BaCd (space group Pm-3m) was studied in RPBE, where its average volume per atom equals 41 Å³ per atom.

Within DFT (PBEsol), Cd₂ZnS₂Se (space group Imm2) (+3% uniaxial strain parallel to [100]) is found to have an average volume per atom of 24 Å³ per atom.